iron tetranitride (FeN4) [P-1, triclinic], -1% equibiaxial strain in (001) by DFT-LDA → net magnetic moment μ 0.03 μB/atom
Nb2CrMn [Fm-3m, cubic], at the lattice parameters of Nb2CrRu by r2SCAN meta-GGA → net magnetic moment μ 0.19 μB/atom